Calculated properties

BEEF-vdW gives tetragonal Hf$_2$GeN$_4$ (space group I$\bar{4}$2d) ([001] axis strained uniaxially by -2.4%) an E$_{strained}$ − E$_{unstrained}$ of 5.744 meV/atom and a longitudinal stress in uniaxial tension (+) or compression (−) of -5.935 GPa.